Crystal  Symmetry  Theory  Remark  Result
LaSbF₈  P2₁/m  DFT (r2SCAN)  -  dν/dP of the highest-wavenumber mode 2.4 cm-1/GPa; Grüneisen parameter γi of the highest-wavenumber mode 0.11; minimum mode Grüneisen parameter γ_min (ω ≥ 50 cm-1) -1.8; bulk modulus 30 GPa
HfIn₃Y₃Se₈  R3̄m  r2SCAN + SOC  The undoped crystal's own electrons and holes change the coefficient by 10 μV/K or more up to 10¹⁸ per cm³ at 600 K and up to 10¹⁹ at 900 K, and the second set's often at heavier doping and lower temperature too. Those values hang on the gap, and on giving electrons and holes the same relaxation time. r2SCAN usually makes a gap too narrow. HSE06 gives these bands a gap of 0.60 eV  σ/τ (undoped, 300 K) 0.0029 ×10¹⁸ per Ω m s; σ/τ (undoped, 600 K) 0.18 ×10¹⁸ per Ω m s; σ/τ (undoped, 900 K) 0.85 ×10¹⁸ per Ω m s
BeMgS₂  I4̄2d  DFT (r2SCAN)  -  mean atomic volume 18.1 Å3/atom
InTi4N3  P63/mmc  DFT (r2SCAN)  -  formation enthalpy -1.59 eV atom⁻¹